Calculated properties

crystal	system	method	remark	result
bond scission of adsorbed CH<sub>2</sub>NH that gives CH<sub>2</sub>N* and H* on ruthenium (10-15)	-	r2SCAN+rVV10//rev-vdW-DF2	the same calculation in rev-vdW-DF2 missed its lab check	activation barrier from the adsorbed reactant 1.18 eV; energy of the transition state relative to the gas-phase reactant -1.42 eV
the reaction Mo(C6H6)* → Mo* + C6H6* on Mo(110) precovered with 10.7 O per nm²	1.12 nm² cell	rev-vdW-DF2	this method missed its lab check on clean surfaces' barriers; the layer has a lower arrangement that the search missed; only an estimate, as no saddle converged	activation barrier from the adsorbed reactant 2.20 eV
Si<sub>2</sub>H<sub>6</sub>* → SiH<sub>3</sub>SiH<sub>2</sub>* + H* on the Si-terminated C54-TiSi<sub>2</sub>(111) surface	-	RPBE//rev-vdW-DF2	the reactant is unbound in this method, so this means little	activation barrier from the adsorbed reactant 0.00 eV
the reaction SiSiSi* → Si2* + Si* on Ir(211)	-	optB88-vdW//rev-vdW-DF2	the same calculation in rev-vdW-DF2 missed its lab check; an adsorbate's atoms are at most weakly bonded to each other; the barrier may be too low, as DFT didn't follow the whole path; the top lies below the separated reactants or products	activation barrier from the adsorbed reactant 0.42 eV
the reaction (MeCp)* → cyclo[C(CH2)CHCHCHCH]* + H* on Rh(211)	-	rev-vdW-DF2	this method missed its lab check	activation barrier from the adsorbed reactant 0.41 eV